At the PBE level, LaYO3 (P3m1) (on the lattice of LaScO3) shows a lowest zone-center optical phonon frequency (negative if imaginary) of 124.2 cm^-1. At the optB88-vdW level, CoIrRuW (Pmmm, orthorhombic) (uniaxial strain ∥ [100]: -1.5%) shows a lowest zone-center optical phonon frequency (negative if imaginary) of 83.95 cm^-1. At the r2SCAN level, SnSi3C4 (P-43m, cubic) (uniaxial strain ∥ [111]: -1.6%) shows a lowest zone-center optical phonon frequency (negative if imaginary) of 228.3 cm^-1, an ε∞ (isotropic average) of 7.313 and a n_avg (long-wavelength limit, mean over directions) of 2.704. At the LDA level, HgScPd2 (Fm-3m, cubic) shows a lowest zone-center optical phonon frequency (negative if imaginary) of 110.2 cm^-1.